{"compound": "GaN", "system": "N self-interstitial paired with N-site P, charge -1, C1 symmetry, local vibrational mode: the 2nd highest of 3 found about its light atoms, in a phonon gap", "method": "PBEsol at r²SCAN's lattice", "remark": "its lab check passed, but had no case like this", "harmonic wavenumber [cm-1]": 390}